Computed values

TaTi2C2N [P3m1]; MACE-MPA-0 (machine-learned potential) (remark: without LO-TO splitting); highest optical phonon frequency at Γ: 653 cm⁻¹
Cs2PdH6 [Fm-3m]; PET-OMAD-S (machine-learned potential) (remark: without LO-TO splitting); highest optical phonon frequency at Γ: 1956 cm⁻¹
GePb3C3Sn [R3m]; HSE06 (remark: without LO-TO splitting); highest optical phonon frequency at Γ: 645 cm⁻¹
SnGe4Se4Te [R3m]; PBEsol (remark: without LO-TO splitting); highest optical phonon frequency at Γ: 188 cm⁻¹
SrLa2ZrO6 [R-3]; SevenNet-l3i5 (machine-learned potential) (remark: without LO-TO splitting); highest optical phonon frequency at Γ: 619 cm⁻¹
potassium hexafluorobismuthate [P312]; PBEsol (remark: without LO-TO splitting); highest optical phonon frequency at Γ: 541 cm⁻¹
As2OS2 [Cmc21]; MACE-MPA-0+D3(BJ) (machine-learned potential) (remark: without LO-TO splitting); highest optical phonon frequency at Γ: 634 cm⁻¹
Al2CS [P-4m2]; PET-OMAD-S+D3(BJ) (machine-learned potential) (remark: without LO-TO splitting); highest optical phonon frequency at Γ: 735 cm⁻¹
Rh4CuAl5 [P4/mmm]; PBEsol (remark: without LO-TO splitting); highest optical phonon frequency at Γ: 406 cm⁻¹
MoCr8 [I4/mmm]; PET-OMat-S (machine-learned potential) (remark: without LO-TO splitting); highest optical phonon frequency at Γ: 343 cm⁻¹
RbPdO6Br [P312]; LDA (remark: without LO-TO splitting); highest optical phonon frequency at Γ: 670 cm⁻¹
Mg2LiInSe4 [Cm]; r2SCAN (remark: without LO-TO splitting); highest optical phonon frequency at Γ: 365 cm⁻¹
Ti2InN [R-3m]; MACE-MPA-0 (machine-learned potential) (remark: without LO-TO splitting); highest optical phonon frequency at Γ: 487 cm⁻¹
1T-tin diselenide, +4.5% shear strain between [11-20] and [1-100]; HSE06+D3 (remark: without LO-TO splitting); highest optical phonon frequency at Γ: 260 cm⁻¹
Pb4MgS5 [R-3m]; HISS (remark: without LO-TO splitting); highest optical phonon frequency at Γ: 296 cm⁻¹
ordered Si0.125Ge0.875 [P-4m2], at 4 GPa; PET-MAD-S 1.6 (machine-learned potential) (remark: without LO-TO splitting); highest optical phonon frequency at Γ: 409 cm⁻¹
Bi4SOSe2Cl4 [Cm], +3% uniaxial strain along [001]; r2SCAN+D3(BJ) (remark: without LO-TO splitting); highest optical phonon frequency at Γ: 479 cm⁻¹
Zr5Co4Cu [P4/mmm]; PBEsol (remark: without LO-TO splitting); highest optical phonon frequency at Γ: 235 cm⁻¹
CdBi2PbO6 [R3]; SevenNet-l3i5 (machine-learned potential) (remark: without LO-TO splitting); highest optical phonon frequency at Γ: 489 cm⁻¹
PNO2F6 [C2/m], at 2 GPa; r2SCAN+D3(BJ) (remark: without LO-TO splitting); highest optical phonon frequency at Γ: 2447 cm⁻¹
SrCa3Ge4 [Cm], +2% uniaxial strain along [100], other dimensions held; PET-OMAD-S (machine-learned potential) (remark: without LO-TO splitting); highest optical phonon frequency at Γ: 207 cm⁻¹
Tl3H2F [Immm], at 1.5 GPa; CHGNet 0.3.0 (machine-learned potential) (remark: without LO-TO splitting); highest optical phonon frequency at Γ: 659 cm⁻¹
Rb2VMnF6 [Fm-3m]; PBEsol+U (remark: without LO-TO splitting); highest optical phonon frequency at Γ: 497 cm⁻¹
InGa2AlAs4 [Pmm2], +0.8% biaxial strain in the (100) plane; r2SCAN (remark: without LO-TO splitting); highest optical phonon frequency at Γ: 369 cm⁻¹
Pd2CuZn5 [I4/mmm]; PBEsol (remark: without LO-TO splitting); highest optical phonon frequency at Γ: 232 cm⁻¹
B3 beryllium sulfide, +1.5% biaxial strain in the (001) plane; PET-OMat-S (machine-learned potential) (remark: without LO-TO splitting); highest optical phonon frequency at Γ: 544 cm⁻¹
AgCuCdSnTe4 [I-4]; r2SCAN (remark: without LO-TO splitting); highest optical phonon frequency at Γ: 182 cm⁻¹
Ga2AlN2Sb [Cm]; r2SCAN (remark: without LO-TO splitting); highest optical phonon frequency at Γ: 724 cm⁻¹
NbMoSe3Te [P3m1]; optB88-vdW (remark: without LO-TO splitting); highest optical phonon frequency at Γ: 293 cm⁻¹
YHfZn2 [P4/mmm]; PBEsol (remark: without LO-TO splitting); highest optical phonon frequency at Γ: 162 cm⁻¹
NaAgLiSb [P63mc], +1% biaxial strain in the (0001) plane; PBEsol (remark: without LO-TO splitting); highest optical phonon frequency at Γ: 319 cm⁻¹
SrLuAgSe3 [Cmcm]; r2SCAN (remark: without LO-TO splitting); highest optical phonon frequency at Γ: 188 cm⁻¹